First-principles data

the gas-phase ion-pair formation e⁻ + SbH2(vinyl) → SbH(vinyl)⁺ + H⁻ + e⁻ was studied in r2SCAN-D4//ωB97X-D3(BJ) (remark: not checked against measurements), where its thermochemical threshold energy at 0 K equals 9.84 eV.
gaseous Al(GeH3)Cl2 (name: dichloro(germyl)aluminium) was studied in ωB97X-D3(BJ), where its Hirshfeld charge on the Al atom equals 0.45 e, its Hirshfeld charge on the germyl ligand equals -0.04 e and its Hirshfeld charge on each Cl atom equals -0.20 e.
one rhenium atom on an unsupported hexagonal BN monolayer with a 21.8° tilt boundary of five- and seven-membered rings, with B-B bonds was studied in HSE06+rVV10 on r2SCAN+rVV10 geometries (remark: the same calculation in r2SCAN+rVV10 missed its lab check), where its energy relative to an adatom on the pristine sheet (at its deepest site) equals -0.74 eV and its energy relative to an adatom on the pristine sheet (at the transition state for passing through) equals 1.35 eV.
the gas-phase dissociative electron attachment e⁻ + Y(OMe)2 → Y(OMe) + OCH3⁻ was studied in CCSD(T)//ωB97X-D3(BJ) (remark: not checked against measurements), where its thermochemical threshold energy at 0 K equals 2.81 eV.